Calculated properties

HSE06 gives intermetallic GdIrZn4 in F-43m, no. 216 a theoretical least direct gap of 1.26 eV and a theoretical band gap with spin-orbit coupling of 1.00 eV.
HSE06 gives K3PuP2S8 in P2_1/c, no. 14 a theoretical least direct gap of 2.79 eV.
HSE06 predicts that copper magnesium scandium selenide (CuMgScSe3) in Cmcm, no. 63 has a theoretical least direct gap of 1.55 eV and a theoretical band gap with spin-orbit coupling of 1.45 eV.
HSE06 gives silver copper palladium fluoride (AgCu2PdF8) in C2/m, no. 12 a theoretical least direct gap of 0.86 eV.